Simulation summary

Within HSE06+D3(BJ), rhombohedral SiBiTe3 (R-3) is found to have a bulk modulus of 32 GPa.